Calculated properties

compound	case	theory	remark	result
gas-phase reaction MoH2Cp2 + HOSiH2OSiH2OH → MoH(OSiH2OSiH2OH)Cp2 + H2	path: direct proton transfer from the second OH; second reactant: a molecular model of a pair of neighbouring silanols; surface modeled: silica	transition-state theory with Eckart tunneling on ωB97M-V//ωB97X-D3(BJ)	not checked against measurements	base-10 logarithm of the limiting high-pressure rate constant k∞ in cm³ molecule⁻¹ s⁻¹ at 100 °C -38.3; base-10 logarithm of the limiting high-pressure rate constant k∞ in cm³ molecule⁻¹ s⁻¹ at 200 °C -33.7; base-10 logarithm of the limiting high-pressure rate constant k∞ in cm³ molecule⁻¹ s⁻¹ at 300 °C -30.6; base-10 logarithm of the limiting high-pressure rate constant k∞ in cm³ molecule⁻¹ s⁻¹ at 400 °C -28.5
protonolysis reaction VOCl3(g) + N2H4(g) → VO(NH2NH)Cl2(g) + HCl(g)	-	transition-state theory with Eckart tunneling on PW6B95-D3(BJ)//ωB97X-D3(BJ)	the same calculation in ωB97M-V missed its lab check on rates; overstated, as the saddle lies below the reactants	base-10 logarithm of the limiting high-pressure rate constant k∞ in cm³ molecule⁻¹ s⁻¹ at 100 °C -14.0; base-10 logarithm of the limiting high-pressure rate constant k∞ in cm³ molecule⁻¹ s⁻¹ at 200 °C -14.3; base-10 logarithm of the limiting high-pressure rate constant k∞ in cm³ molecule⁻¹ s⁻¹ at 300 °C -14.4; base-10 logarithm of the limiting high-pressure rate constant k∞ in cm³ molecule⁻¹ s⁻¹ at 400 °C -14.5
the gas-phase oxidative addition Ru(CH2CHCH2)2 + CH4 → RuH(CH2CHCH2)2(CH3)	-	transition-state theory with Eckart tunneling on r2SCAN-D4//ωB97X-D3(BJ)	the same calculation in ωB97M-V missed its lab check on rates; may be far slower at low pressure	base-10 logarithm of the limiting high-pressure rate constant k∞ in cm³ molecule⁻¹ s⁻¹ at 100 °C -15.3; base-10 logarithm of the limiting high-pressure rate constant k∞ in cm³ molecule⁻¹ s⁻¹ at 200 °C -14.9; base-10 logarithm of the limiting high-pressure rate constant k∞ in cm³ molecule⁻¹ s⁻¹ at 300 °C -14.5; base-10 logarithm of the limiting high-pressure rate constant k∞ in cm³ molecule⁻¹ s⁻¹ at 400 °C -14.3
gas-phase reaction Cu[MeC(NMe)2] + Cl → Cu(CH3NC(CH2)NCH3) + HCl	Me-amd: N,N'-dimethylacetamidinate	transition-state theory with Eckart tunneling on PW6B95-D3(BJ)//ωB97X-D3(BJ)	not checked against measurements; the pair may be trapped as a complex	base-10 logarithm of the limiting high-pressure rate constant k∞ in cm³ molecule⁻¹ s⁻¹ at 100 °C -9.4; base-10 logarithm of the limiting high-pressure rate constant k∞ in cm³ molecule⁻¹ s⁻¹ at 200 °C -9.5; base-10 logarithm of the limiting high-pressure rate constant k∞ in cm³ molecule⁻¹ s⁻¹ at 300 °C -9.6; base-10 logarithm of the limiting high-pressure rate constant k∞ in cm³ molecule⁻¹ s⁻¹ at 400 °C -9.8
the gas-phase ligand exchange SiH2I2 + SiCl(CH3)3 → SiH2ClI + SiI(CH3)3	-	transition-state theory with Eckart tunneling on PBE0-D3(BJ)//ωB97X-D3(BJ)	not checked against measurements	base-10 logarithm of the limiting high-pressure rate constant k∞ in cm³ molecule⁻¹ s⁻¹ at 100 °C -37.0; base-10 logarithm of the limiting high-pressure rate constant k∞ in cm³ molecule⁻¹ s⁻¹ at 200 °C -32.3; base-10 logarithm of the limiting high-pressure rate constant k∞ in cm³ molecule⁻¹ s⁻¹ at 300 °C -29.3; base-10 logarithm of the limiting high-pressure rate constant k∞ in cm³ molecule⁻¹ s⁻¹ at 400 °C -27.1
protonolysis reaction GeCl(OH)3(g) + H2O(g) → Ge(OH)4(g) + HCl(g)	-	transition-state theory with Eckart tunneling on r2SCAN-D4//ωB97X-D3(BJ)	the same calculation in ωB97M-V missed its lab check on rates	base-10 logarithm of the limiting high-pressure rate constant k∞ in cm³ molecule⁻¹ s⁻¹ at 100 °C -19.9; base-10 logarithm of the limiting high-pressure rate constant k∞ in cm³ molecule⁻¹ s⁻¹ at 200 °C -18.8; base-10 logarithm of the limiting high-pressure rate constant k∞ in cm³ molecule⁻¹ s⁻¹ at 300 °C -18.1; base-10 logarithm of the limiting high-pressure rate constant k∞ in cm³ molecule⁻¹ s⁻¹ at 400 °C -17.6
the gas-phase oxidative addition WCp2 + CH3OH → WH(CH3O)Cp2	-	transition-state theory with Eckart tunneling on PBE0-D3(BJ)//ωB97X-D3(BJ)	the same calculation in ωB97M-V missed its lab check on rates; needs a change of spin, so may be far slower; another path, which needs no crossing of spins, may set the rate; may be far slower at low pressure; strong spin-orbit coupling is left out	decadic logarithm of the infinite-pressure rate coefficient in cm³ s⁻¹ molecule⁻¹ for the singlet route at 100 °C -17.6; decadic logarithm of the infinite-pressure rate coefficient in cm³ s⁻¹ molecule⁻¹ for the singlet route at 200 °C -17.1; decadic logarithm of the infinite-pressure rate coefficient in cm³ s⁻¹ molecule⁻¹ for the singlet route at 300 °C -16.6; decadic logarithm of the infinite-pressure rate coefficient in cm³ s⁻¹ molecule⁻¹ for the singlet route at 400 °C -16.3
homogeneous gas reaction in which SnH(CH3)3 and AlH3 swap ligands to yield SnH2(CH3)2 and AlH2(CH3)	-	transition-state theory with Eckart tunneling on ωB97M-V//ωB97X-D3(BJ)	not checked against measurements	base-10 logarithm of the limiting high-pressure rate constant k∞ in cm³ molecule⁻¹ s⁻¹ at 100 °C -18.0; base-10 logarithm of the limiting high-pressure rate constant k∞ in cm³ molecule⁻¹ s⁻¹ at 200 °C -17.1; base-10 logarithm of the limiting high-pressure rate constant k∞ in cm³ molecule⁻¹ s⁻¹ at 300 °C -16.5; base-10 logarithm of the limiting high-pressure rate constant k∞ in cm³ molecule⁻¹ s⁻¹ at 400 °C -16.0